Relaxed structures from a DFT study of an O vacancy near the interface of Hf0.5Zr0.5O2/SiO2 on Si(001)

They can include metastable forms and reference structures, such as a clean host or a free molecule. Learned potentials proposed many of the starting structures, and made any amorphous part.

A periodic cell (H4Hf17O129Si122Zr16, charge +2), relaxed in r2SCAN:
288
Lattice="10.8885 0 0 0 10.8885 0 1.0861 -0.355 38.0228" pbc="T T T"
O 2.856 2.742 0.094
O 8.331 8.116 0.142
Si 4.03 3.872 0.284
Si 9.445 9.299 0.289
Si 1.605 1.742 0.426
Si 2.008 7.091 0.403
Si 4.114 9.413 0.416
Si 7.205 6.987 0.48
Si 7.508 1.816 0.6
Si 9.184 3.588 0.605
Si 2.841 0.071 1.62
Si 0.241 8.182 1.554
Si 8.478 0.038 1.742
Si 5.67 2.807 1.66
Si 3.032 5.483 1.719
Si 5.643 8.213 1.734
Si 0.112 2.783 1.849
Si 8.315 5.406 1.784
Si 4.277 1.4 2.986
Si 9.787 6.814 2.998
Si 1.541 9.556 3.007
Si 1.567 4.176 3.072
Si 4.357 6.821 3.125
Si 7.034 9.583 3.06
Si 9.799 1.315 3.199
Si 6.937 4.128 3.156
Si 5.635 0.046 4.391
Si 8.36 2.728 4.439
Si 2.936 2.761 4.382
Si 0.222 5.511 4.44
Si 2.926 8.207 4.384
Si 8.412 8.183 4.377
Si 0.271 -0.029 4.502
Si 5.659 5.488 4.536
Si 1.62 1.393 5.798
Si 6.995 1.383 5.782
Si 4.265 4.101 5.804
Si 9.744 4.111 5.777
Si 1.582 6.865 5.781
Si 7.069 6.854 5.812
Si 9.748 9.518 5.799
Si 4.294 9.559 5.768
Si 8.377 0.019 7.115
Si 0.226 2.75 7.136
Si 5.65 2.747 7.141
Si 2.926 5.493 7.135
Si 5.674 8.21 7.143
Si 2.964 0.035 7.166
Si 8.407 5.468 7.169
Si 0.222 8.179 7.165
Si 4.332 1.393 8.529
Si 9.731 1.381 8.482
Si 1.58 4.135 8.491
Si 7.012 4.099 8.502
Si 4.309 6.828 8.5
Si 9.763 6.826 8.54
Si 1.585 9.545 8.507
Si 7.046 9.566 8.504
Si 11.072 -0.003 9.836
Si 2.972 2.803 9.835
Si 5.715 0.038 9.874
Si 8.36 2.726 9.858
Si 5.667 5.464 9.868
Si 11.121 5.463 9.886
Si 2.968 8.199 9.868
Si 8.387 8.2 9.878
Si 1.58 1.4 11.075
Si 9.703 4.108 11.193
Si 1.603 6.837 11.229
Si 7.014 6.838 11.225
Si 4.38 9.548 11.21
Si 7.046 1.371 11.295
Si 4.335 4.117 11.275
Si 9.721 9.555 11.277
Si 2.998 0.114 12.398
Si 11.069 2.672 12.43
Si 2.985 5.522 12.611
Si 8.376 5.496 12.577
Si 5.708 8.187 12.649
Si 11.126 8.192 12.589
Si 8.346 -0.024 12.712
Si 5.697 2.743 12.662
Si 1.534 4.054 13.707
Si 1.703 9.627 13.729
Si 4.301 1.331 13.948
Si 9.805 1.345 13.94
Si 7.055 4.14 14.008
Si 9.757 6.842 13.968
Si 4.291 6.899 14.062
Si 7.022 9.497 14.18
Si 0.591 0.2 15.146
Si 2.629 2.534 15.059
Si 10.962 5.196 15.091
Si 8.755 3.003 15.192
Si 3.31 8.759 15.186
Si 5.904 5.749 15.324
Si 5.104 10.407 15.252
Si 8.254 7.865 15.502
O 1.591 1.402 15.648
O 9.872 4.102 15.731
O 7.077 6.776 15.814
H 0.864 5.809 16.186
O 3.044 3.411 16.381
O 8.152 2.264 16.53
O 11.204 10.218 16.527
O 2.495 8.585 16.643
H 5.359 -0.063 16.664
O 5.236 5.294 16.75
O 8.896 8.106 17.028
Si 1.3 9.318 17.46
Si 2.606 3.417 17.925
O 10.026 5.918 18.048
Si 7.903 2.685 18.055
O 1.086 3.998 18.138
O 6.476 3.445 18.157
Si 5.345 4.603 18.18
Si 9.817 7.515 18.223
O 11.261 8.233 18.228
O 2.698 1.905 18.474
O 9.242 3.471 18.581
O 2.001 10.231 18.605
O 3.832 4.212 18.665
Si 10.513 4.501 18.663
O 7.676 1.376 18.96
Si 2.09 0.743 19.374
O 5.931 5.582 19.355
O 9.14 7.756 19.729
O 0.586 1.26 19.797
O 6.75 10.066 20.101
Si 7.63 0.538 20.313
O 10.718 4.747 20.265
O 9.2 0.226 20.686
O 2.981 0.555 20.722
Si 6.31 5.199 20.872
Si 10.544 1.015 21.066
O 7.776 4.624 21.242
Si 9.263 7.968 21.321
Hf 6.031 8.783 21.375
O 5.229 4.122 21.483
O 7.049 1.303 21.617
O 6.219 6.645 21.629
O 3.246 5.808 21.738
Zr 9.706 4.438 21.841
O 10.297 9.035 21.842
O 10.155 2.372 21.942
O 4.148 8.333 22.035
O 2.739 3.189 22.113
O 7.86 8.431 22.084
Si 3.822 4.367 22.197
O 9.438 6.576 22.199
O 1.601 7.812 22.209
O 11.471 0.347 22.258
Si 3.04 7.234 22.446
Hf 2.858 1.104 22.586
O 5.711 10.089 22.857
Zr 0.741 9.302 23.229
O 11.216 4.763 23.269
Zr 7.564 6.602 23.371
Hf 6.657 0.916 23.504
O 4.576 1.587 23.643
O 2.711 10.141 23.623
O 1.547 1.916 23.873
O 8.413 2.202 23.941
O 3.809 4.518 23.88
O 6.386 4.979 23.891
Hf 10.399 1.624 24.007
O 8.82 4.952 24.062
O 3.328 7.181 24.126
Hf 1.825 3.878 24.273
O 5.882 7.611 24.255
Zr 4.456 9.163 24.256
O 7.528 10.434 24.724
O 10.583 10.644 24.701
Zr 10.431 6.086 24.782
O 11.482 7.869 24.752
O 8.709 7.44 24.874
Zr 7.503 3.69 25.09
Hf 4.968 5.893 25.067
O 6.51 1.837 25.439
O 10.878 2.902 25.494
O 1.335 5.479 25.542
O 4.88 -0.143 25.727
Zr 4.472 2.231 25.704
O 2.653 3.106 25.967
O 5.483 3.996 26.108
Hf 2.148 7.336 26.125
O 3.72 8.68 26.199
O 6.663 6.174 26.344
Zr 6.901 -0.1 26.51
O 3.701 5.98 26.599
Hf 10.608 10.397 26.733
O 9.882 6.019 26.811
Hf 8.275 7.426 26.831
O 1.45 0.718 26.927
O 8.997 0.776 26.885
O 1.386 9.143 26.939
O 7.961 3.745 27.025
Hf 1.1 2.669 27.307
Zr 3.208 10.366 27.324
O 9.804 8.64 27.385
O 6.91 8.914 27.441
O 4.131 1.471 27.524
Zr 6.431 4.922 27.979
O 6.853 1.117 28.241
O 10.279 3.481 28.163
O 1.936 7.024 28.169
Hf 8.655 2.191 28.341
O 2.171 3.895 28.469
O 7.98 6.201 28.592
Zr 3.309 5.613 28.666
O 4.791 3.93 28.757
Hf 9.773 5.374 28.801
O 5.205 6.551 28.845
O 4.758 10.134 28.834
Zr 11.431 8.519 28.929
O 10.553 10.478 28.859
Zr 5.395 2.088 29.212
Hf 5.811 8.412 29.238
O 2.313 9.765 29.155
O 1.017 1.838 29.426
O 7.282 3.431 29.409
O 10.702 6.814 29.706
O 3.754 1.411 30.141
O 9.159 1.734 30.231
Hf 2.359 2.981 30.338
O 7.379 8.433 30.345
O 2.812 5.144 30.513
Zr 10.841 0.461 30.649
Hf 3.473 10.294 30.595
O 9.572 4.48 30.771
O 4.6 8.637 30.927
O 11.435 9.209 30.911
O 5.814 2.487 31.313
Zr 7.877 3.172 31.471
O 1.907 0.732 31.688
O 1.046 3.586 31.773
Si 7.676 8.425 31.937
Si 10.574 4.417 32.041
O 3.507 3.366 32.147
O 7.068 4.91 32.092
O 9.11 7.779 32.205
O 2.405 7.239 32.308
Hf 11.079 7.872 32.346
O 9.861 0.137 32.387
O 7.455 9.937 32.442
Si 4.818 2.557 32.619
Zr 2.538 5.186 32.611
O 11.21 5.803 32.553
O 7.763 1.675 32.713
O 6.474 7.559 32.709
O 3.168 9.788 32.744
O 4.23 1.08 32.983
O 4.725 5.922 33.015
Hf 4.094 7.945 33.021
Si 8.395 0.231 33.058
Si 2.722 0.428 33.094
Si 6.388 5.922 33.13
O 9.736 3.577 33.158
O 5.438 3.294 33.925
O 11.107 8.821 34.021
O 1.907 0.753 34.405
O 2.38 5.273 34.537
O 7.213 5.86 34.526
O 8.253 0.078 34.668
Si 9.969 3.438 34.84
O 3.454 7.644 34.859
O 11.499 2.873 35.129
O 8.751 2.531 35.339
O 9.647 4.939 35.331
O 9.254 7.49 35.287
O 3.465 2.552 35.368
Si 1.945 1.944 35.535
Si 5.097 2.798 35.476
Si 8.486 6.08 35.544
Si 10.71 8.221 35.486
O 6.178 1.566 35.612
Si 2.446 6.539 35.558
Si 7.791 1.255 35.688
O 11.834 7.099 35.766
O 5.43 3.832 36.682
O 10.771 9.302 36.699
O 1.87 1.264 36.991
O 2.853 5.959 36.999
O 7.858 6.022 37.028
O 8.154 0.802 37.172
H 5.843 9.626 37.221
H 10.728 3.63 37.277
O 4.112 7.927 37.949

A periodic cell (H4Hf17O129Si122Zr16, charge +2), relaxed in HSE06:
288
Lattice="10.8885 0 0 0 10.8885 0 1.0861 -0.355 38.0228" pbc="T T T"
O 2.865 2.729 0.11
O 8.337 8.111 0.176
Si 4.033 3.859 0.301
Si 9.457 9.284 0.31
Si 1.612 1.731 0.421
Si 2.017 7.083 0.391
Si 4.118 9.408 0.439
Si 7.209 6.986 0.503
Si 7.507 1.81 0.617
Si 9.176 3.577 0.632
Si 2.838 0.064 1.633
Si 0.248 8.162 1.563
Si 8.475 0.025 1.749
Si 5.668 2.794 1.679
Si 3.027 5.473 1.72
Si 0.114 2.765 1.849
Si 8.311 5.397 1.804
Si 5.642 8.203 1.752
Si 4.273 1.388 2.999
Si 9.789 6.801 3.008
Si 1.539 9.543 3.014
Si 1.564 4.164 3.073
Si 4.351 6.806 3.132
Si 7.034 9.573 3.071
Si 9.798 1.302 3.202
Si 6.932 4.117 3.17
Si 5.632 0.033 4.398
Si 2.93 2.75 4.387
Si 8.358 2.714 4.441
Si 0.219 5.493 4.445
Si 2.922 8.194 4.389
Si 8.411 8.17 4.383
Si 5.65 5.474 4.545
Si 0.265 10.844 4.506
Si 1.613 1.379 5.798
Si 6.991 1.369 5.785
Si 4.257 4.087 5.81
Si 9.739 4.095 5.78
Si 1.577 6.849 5.783
Si 7.064 6.841 5.815
Si 4.29 9.545 5.772
Si 9.743 9.503 5.803
Si 8.37 0.002 7.117
Si 0.219 2.733 7.138
Si 5.643 2.732 7.141
Si 2.917 5.478 7.138
Si 5.669 8.195 7.144
Si 2.958 0.021 7.165
Si 8.399 5.452 7.168
Si 0.215 8.162 7.165
Si 4.324 1.379 8.527
Si 9.723 1.364 8.481
Si 1.571 4.119 8.492
Si 7.005 4.083 8.5
Si 4.302 6.812 8.497
Si 9.755 6.81 8.538
Si 1.579 9.53 8.502
Si 7.039 9.549 8.505
Si 11.063 -0.022 9.829
Si 2.963 2.787 9.834
Si 5.706 0.024 9.869
Si 8.352 2.709 9.854
Si 5.656 5.446 9.863
Si 11.109 5.445 9.884
Si 2.959 8.182 9.861
Si 8.377 8.177 9.877
Si 1.568 1.382 11.066
Si 9.691 4.09 11.191
Si 1.594 6.82 11.22
Si 7.002 6.813 11.222
Si 4.371 9.532 11.199
Si 7.035 1.357 11.29
Si 4.326 4.103 11.272
Si 9.714 9.535 11.268
Si 2.986 0.094 12.384
Si 11.059 2.654 12.421
Si 2.973 5.509 12.603
Si 8.355 5.465 12.579
Si 5.697 8.172 12.634
Si 11.115 8.17 12.579
Si 8.337 -0.042 12.697
Si 5.687 2.729 12.658
Si 1.525 4.037 13.697
Si 1.692 9.607 13.716
Si 4.288 1.312 13.927
Si 9.791 1.325 13.926
Si 7.037 4.112 14.028
Si 9.741 6.817 13.95
Si 4.278 6.895 14.046
Si 7.015 9.477 14.156
Si 2.62 2.514 15.045
Si 0.58 0.185 15.124
Si 10.937 5.166 15.073
Si 8.739 2.959 15.209
Si 3.305 8.759 15.174
Si 5.102 10.393 15.223
Si 5.885 5.75 15.316
Si 8.245 7.849 15.481
O 1.577 1.385 15.617
O 9.852 4.073 15.713
O 7.068 6.768 15.79
H 0.834 5.781 16.168
O 3.034 3.37 16.378
O 11.197 10.214 16.509
H 5.361 -0.079 16.633
O 8.185 2.197 16.562
O 2.508 8.62 16.643
O 5.196 5.343 16.746
O 8.892 8.095 17.003
Si 1.294 9.33 17.45
Si 2.592 3.405 17.918
O 6.464 3.461 18.039
O 10.027 5.922 18.04
Si 7.884 2.688 18.059
O 1.075 3.997 18.116
Si 5.331 4.603 18.149
Si 9.816 7.518 18.2
O 11.26 8.229 18.195
O 2.666 1.909 18.504
O 9.22 3.49 18.565
O 3.826 4.202 18.642
Si 10.504 4.5 18.643
O 1.953 10.247 18.616
O 7.59 1.479 19.081
O 5.947 5.533 19.348
Si 2.059 0.747 19.403
O 9.146 7.774 19.704
O 0.57 1.274 19.856
O 6.702 10.117 20.149
O 10.71 4.729 20.244
Si 7.587 0.581 20.399
O 9.171 0.267 20.691
O 2.952 0.543 20.742
Si 6.304 5.195 20.875
Si 10.504 1.044 21.105
O 7.773 4.669 21.307
Si 9.261 7.981 21.296
Hf 6.016 8.79 21.394
O 5.224 4.129 21.495
O 6.196 6.655 21.598
O 7.063 1.254 21.772
Zr 9.738 4.485 21.841
O 3.234 5.79 21.754
O 10.289 9.044 21.828
O 10.125 2.406 21.99
O 4.124 8.33 22.03
O 2.74 3.183 22.119
O 7.854 8.422 22.056
Si 3.821 4.355 22.22
O 9.434 6.588 22.167
O 1.581 7.818 22.193
O 11.382 0.368 22.323
Si 3.01 7.223 22.429
Hf 2.895 1.113 22.605
O 5.734 10.036 22.941
O 11.245 4.855 23.232
Zr 0.722 9.294 23.224
Zr 7.559 6.567 23.316
O 4.609 1.602 23.641
O 2.675 10.119 23.57
Hf 6.674 0.833 23.67
O 1.588 1.9 23.896
O 3.818 4.485 23.904
O 6.405 4.98 23.904
Hf 10.428 1.627 24.02
O 8.833 4.921 24.045
O 8.431 2.1 24.076
O 3.298 7.164 24.102
O 5.864 7.585 24.192
Zr 4.393 9.108 24.215
Hf 1.777 3.89 24.286
O 11.466 7.872 24.745
O 10.572 10.648 24.743
Zr 10.4 6.092 24.795
O 8.688 7.42 24.809
Zr 7.501 3.674 25.096
Hf 4.976 5.907 25.057
O 7.34 10.421 25.14
O 10.948 3.084 25.367
O 6.449 1.872 25.47
O 1.304 5.495 25.548
O 4.616 -0.136 25.621
Zr 4.441 2.34 25.657
O 2.626 3.096 26.004
O 5.503 4.056 26.093
Hf 2.113 7.304 26.133
O 3.698 8.624 26.168
O 6.627 6.262 26.352
O 3.673 5.971 26.576
Zr 6.371 -0.068 26.768
O 9.868 6.166 26.833
Hf 8.254 7.56 26.766
Hf 10.697 10.45 26.764
O 1.645 0.726 26.925
O 7.977 3.809 27.009
O 1.397 9.144 26.978
O 9.937 1.397 27.065
Hf 0.976 2.648 27.277
Zr 3.189 10.312 27.266
O 4.604 1.427 27.444
O 9.746 8.775 27.351
O 6.846 8.923 27.505
Zr 6.453 5.007 27.949
O 1.88 6.963 28.165
O 7.129 1.146 28.255
O 10.355 3.763 28.26
Hf 8.814 2.374 28.404
O 2.225 3.782 28.437
Zr 3.279 5.539 28.606
O 7.944 6.329 28.566
O 4.857 3.934 28.708
O 4.832 10.09 28.68
Hf 9.765 5.583 28.856
O 5.153 6.524 28.854
O 10.583 10.438 28.932
Zr 11.497 8.586 28.994
Zr 5.563 2.174 29.203
O 2.4 9.74 29.157
Hf 5.837 8.353 29.252
O 0.978 1.842 29.429
O 7.331 3.541 29.435
O 10.691 6.98 29.84
O 3.861 1.446 30.025
O 9.224 1.848 30.293
Hf 2.375 2.952 30.319
O 7.392 8.423 30.377
O 2.815 5.117 30.465
Hf 3.539 10.365 30.568
Zr 10.861 0.495 30.677
O 9.58 4.595 30.813
O 4.658 8.74 30.923
O 11.54 9.29 30.963
O 5.871 2.546 31.316
Zr 7.925 3.25 31.507
O 1.986 0.829 31.638
O 1.074 3.63 31.755
Si 10.617 4.469 32.048
Si 7.689 8.483 31.958
O 3.546 3.399 32.118
O 7.101 4.97 32.128
O 9.13 7.866 32.245
O 2.462 7.266 32.264
Hf 11.096 7.91 32.338
O 9.876 0.17 32.394
O 7.462 10.008 32.417
Si 4.859 2.609 32.608
Zr 2.581 5.225 32.564
O 11.269 5.847 32.556
O 7.807 1.739 32.722
O 3.188 9.849 32.699
O 6.496 7.625 32.753
O 4.281 1.121 32.946
O 4.757 5.98 33.001
Hf 4.114 7.996 33.015
Si 8.409 0.283 33.056
Si 2.77 0.49 33.061
O 9.784 3.627 33.169
Si 6.413 5.983 33.154
O 5.448 3.332 33.932
O 11.142 8.813 34.039
O 1.938 0.809 34.36
O 2.43 5.31 34.489
O 7.222 5.908 34.554
O 8.259 0.103 34.661
O 3.466 7.684 34.842
Si 10.001 3.462 34.85
O 11.529 2.901 35.148
O 8.796 2.534 35.333
O 9.283 7.496 35.315
O 3.491 2.565 35.373
O 9.648 4.95 35.354
Si 1.972 1.964 35.53
Si 5.118 2.819 35.479
Si 2.479 6.554 35.532
Si 10.743 8.215 35.5
O 6.207 1.598 35.598
Si 8.5 6.099 35.569
Si 7.816 1.279 35.687
O 11.865 7.091 35.768
O 5.442 3.827 36.706
O 10.8 9.281 36.725
O 1.899 1.258 36.972
O 2.894 5.973 36.971
O 7.868 6.033 37.048
O 8.162 0.83 37.173
H 5.85 9.624 37.247
H 10.703 3.614 37.297
O 4.114 7.93 37.97

A periodic cell (H4Hf17O129Si122Zr16, charge +2), relaxed in HSE06:
288
Lattice="10.8885 0 0 0 10.8885 0 1.0861 -0.355 38.0228" pbc="T T T"
O 2.866 2.743 0.118
O 8.338 8.126 0.174
Si 4.033 3.873 0.311
Si 9.457 9.3 0.309
Si 1.613 1.746 0.435
Si 2.02 7.101 0.388
Si 4.12 9.427 0.442
Si 7.207 7.004 0.503
Si 7.506 1.823 0.621
Si 9.175 3.59 0.636
Si 2.84 0.078 1.639
Si 0.25 8.177 1.561
Si 5.669 2.808 1.685
Si 3.025 5.49 1.722
Si 8.477 0.039 1.75
Si 8.31 5.412 1.803
Si 5.643 8.22 1.755
Si 0.113 2.782 1.857
Si 4.275 1.402 3.003
Si 9.79 6.815 3.006
Si 1.54 9.556 3.015
Si 1.564 4.181 3.077
Si 4.352 6.821 3.133
Si 7.036 9.587 3.073
Si 9.798 1.315 3.205
Si 6.933 4.132 3.172
Si 5.634 0.047 4.401
Si 8.359 2.728 4.442
Si 2.931 2.765 4.389
Si 0.219 5.509 4.446
Si 2.923 8.207 4.391
Si 8.413 8.183 4.383
Si 0.266 -0.032 4.507
Si 5.651 5.488 4.546
Si 1.615 1.392 5.798
Si 6.993 1.383 5.786
Si 4.259 4.1 5.811
Si 9.741 4.109 5.78
Si 1.578 6.863 5.784
Si 7.066 6.854 5.814
Si 9.745 9.516 5.804
Si 4.292 9.558 5.773
Si 8.372 0.015 7.116
Si 0.221 2.745 7.136
Si 5.645 2.745 7.141
Si 2.919 5.491 7.137
Si 5.67 8.208 7.143
Si 2.959 0.034 7.165
Si 8.401 5.464 7.168
Si 0.217 8.175 7.165
Si 4.327 1.389 8.526
Si 9.726 1.377 8.479
Si 1.574 4.131 8.489
Si 7.007 4.096 8.499
Si 4.304 6.824 8.496
Si 9.757 6.822 8.537
Si 1.581 9.542 8.502
Si 7.041 9.561 8.503
Si 11.065 -0.01 9.827
Si 2.967 2.799 9.829
Si 5.708 0.033 9.868
Si 8.354 2.721 9.851
Si 5.658 5.458 9.861
Si 11.113 5.457 9.881
Si 2.962 8.194 9.86
Si 8.379 8.19 9.874
Si 1.574 1.393 11.061
Si 9.694 4.102 11.185
Si 1.597 6.831 11.219
Si 7.004 6.827 11.218
Si 4.375 9.54 11.2
Si 7.038 1.367 11.286
Si 4.328 4.114 11.268
Si 9.716 9.547 11.264
Si 2.989 0.104 12.38
Si 11.064 2.666 12.412
Si 2.978 5.52 12.601
Si 8.36 5.48 12.571
Si 5.7 8.179 12.638
Si 11.117 8.181 12.575
Si 8.339 -0.033 12.693
Si 5.689 2.738 12.652
Si 1.528 4.048 13.691
Si 1.696 9.616 13.711
Si 4.291 1.321 13.923
Si 9.798 1.335 13.913
Si 9.743 6.83 13.946
Si 7.042 4.124 14.012
Si 4.282 6.897 14.053
Si 7.018 9.487 14.158
Si 2.622 2.522 15.037
Si 0.582 0.193 15.117
Si 10.941 5.18 15.065
Si 8.746 2.973 15.185
Si 3.306 8.765 15.172
Si 5.103 10.402 15.221
Si 5.894 5.747 15.319
Si 8.246 7.858 15.482
O 1.579 1.395 15.61
O 9.853 4.086 15.697
O 7.069 6.776 15.787
H 0.832 5.794 16.164
O 3.039 3.379 16.367
O 8.184 2.204 16.526
O 11.197 10.222 16.501
H 5.36 -0.069 16.631
O 2.504 8.624 16.637
O 5.231 5.313 16.752
O 8.89 8.098 17.005
Si 1.29 9.336 17.444
Si 2.59 3.409 17.907
Si 7.902 2.667 18.035
O 6.459 3.401 18.056
O 1.078 4.011 18.1
O 10.03 5.932 18.057
Si 5.344 4.564 18.153
Si 9.813 7.527 18.207
O 11.256 8.239 18.194
O 2.648 1.909 18.484
O 9.225 3.493 18.528
O 3.83 4.188 18.637
Si 10.506 4.499 18.636
O 1.95 10.251 18.61
O 7.677 1.425 19.029
Si 2.05 0.752 19.393
O 5.962 5.48 19.358
O 9.139 7.791 19.709
O 11.45 1.271 19.857
O 6.762 10.069 20.069
O 10.714 4.694 20.241
Si 7.618 0.54 20.353
O 9.191 0.225 20.723
O 2.945 0.554 20.73
Si 6.338 5.123 20.879
Si 10.521 1.014 21.12
O 7.796 4.543 21.275
Si 9.251 7.974 21.305
Hf 6.035 8.74 21.298
O 5.237 4.084 21.517
O 6.287 6.594 21.585
O 7.056 1.25 21.692
Zr 9.745 4.457 21.84
O 3.257 5.747 21.815
O 10.317 8.986 21.861
O 10.143 2.37 22.018
O 4.186 8.257 21.996
O 9.39 6.552 22.137
O 7.852 8.441 22.071
O 2.732 3.158 22.162
O 1.634 7.785 22.208
O 11.422 0.331 22.322
Si 3.84 4.309 22.254
Si 3.071 7.203 22.462
Hf 2.888 1.053 22.606
O 5.633 10.105 22.686
O 11.249 4.844 23.241
Zr 0.779 9.25 23.226
Zr 7.573 6.553 23.336
Hf 6.574 0.824 23.566
O 4.64 1.618 23.601
O 2.74 10.076 23.551
O 1.594 1.853 23.923
O 3.842 4.419 23.946
O 6.429 4.944 23.918
Hf 10.424 1.591 24.032
O 8.404 1.996 24.074
O 8.844 4.885 24.073
O 3.365 7.158 24.129
O 5.898 7.55 24.151
Zr 4.583 9.185 24.25
Hf 1.774 3.856 24.273
O 11.494 7.831 24.739
O 10.523 10.606 24.745
Zr 10.415 6.055 24.831
O 8.713 7.411 24.833
Hf 4.996 5.891 25.048
O 6.56 10.142 24.979
Zr 7.51 3.606 25.096
O 10.931 3.075 25.36
O 6.455 1.756 25.492
Zr 4.419 2.346 25.649
O 1.337 5.477 25.553
O 4.298 0.076 25.684
O 2.605 3.069 26.019
O 5.544 4.029 26.095
Hf 2.175 7.301 26.089
O 3.765 8.645 26.164
O 6.61 6.293 26.366
O 3.706 5.945 26.58
Zr 6.143 -0.033 26.833
Hf 8.256 7.549 26.788
Hf 10.662 10.451 26.774
O 1.54 0.733 26.946
O 9.872 6.134 26.854
O 1.383 9.129 26.931
O 9.846 1.377 27.018
O 7.971 3.795 27.006
Zr 3.079 10.298 27.233
Hf 0.954 2.664 27.284
O 9.773 8.738 27.379
O 4.653 1.549 27.497
O 6.906 8.981 27.505
Zr 6.443 5.015 27.939
O 1.911 6.994 28.141
O 7.094 1.123 28.282
O 10.328 3.733 28.269
Hf 8.777 2.343 28.4
O 2.209 3.8 28.438
O 4.818 10.09 28.505
Zr 3.283 5.563 28.609
O 7.941 6.322 28.571
O 4.858 3.987 28.751
Hf 9.754 5.557 28.867
O 5.153 6.566 28.85
O 10.569 10.443 28.927
Zr 11.483 8.568 28.974
Zr 5.569 2.214 29.234
Hf 5.836 8.395 29.206
O 2.377 9.74 29.165
O 0.978 1.846 29.441
O 7.334 3.547 29.44
O 10.708 6.955 29.826
O 3.86 1.446 30.042
O 9.212 1.839 30.294
Hf 2.37 2.972 30.318
O 7.379 8.445 30.359
O 2.794 5.135 30.463
Hf 3.471 10.399 30.592
Zr 10.841 0.497 30.673
O 9.584 4.591 30.828
O 4.669 8.839 30.884
O 11.52 9.287 30.952
O 5.875 2.557 31.347
Zr 7.929 3.258 31.519
O 1.966 0.838 31.662
O 1.079 3.639 31.766
Si 7.679 8.499 31.938
O 3.55 3.42 32.112
Si 10.623 4.478 32.062
O 7.103 4.98 32.133
O 2.474 7.288 32.249
O 9.118 7.874 32.227
Hf 11.082 7.922 32.336
O 9.877 0.171 32.403
O 7.461 10.02 32.415
Si 4.851 2.626 32.626
Zr 2.59 5.247 32.56
O 11.272 5.862 32.559
O 7.819 1.751 32.736
O 6.484 7.641 32.732
O 3.172 9.865 32.711
O 4.261 1.145 32.973
O 4.755 5.996 32.993
Hf 4.12 8.018 33.007
Si 8.41 0.288 33.063
Si 2.755 0.506 33.086
Si 6.412 6 33.148
O 9.788 3.639 33.183
O 5.438 3.353 33.948
O 11.135 8.829 34.034
O 1.924 0.82 34.386
O 2.433 5.33 34.485
O 7.218 5.938 34.55
O 8.251 0.11 34.668
O 3.475 7.703 34.829
Si 9.997 3.476 34.864
O 11.526 2.92 35.164
O 8.794 2.543 35.342
O 9.286 7.51 35.314
O 3.485 2.579 35.388
O 9.638 4.963 35.363
Si 1.966 1.98 35.55
Si 5.112 2.833 35.493
Si 2.485 6.575 35.526
Si 10.744 8.233 35.498
O 6.202 1.611 35.604
Si 8.494 6.119 35.57
Si 7.811 1.288 35.693
O 11.874 7.116 35.761
O 5.441 3.842 36.716
O 10.799 9.297 36.723
O 1.894 1.273 36.99
O 2.902 5.996 36.965
O 7.859 6.058 37.047
O 8.156 0.84 37.178
H 10.704 3.627 37.302
H 5.853 9.644 37.251
O 4.117 7.949 37.97
